Computed values

[HISS+SOC] Zr4NS, (110) film, about 8 Å thick ({100} on the underlying tetragonal axes), with Te for the outermost S: calculated band gap = 0.00 eV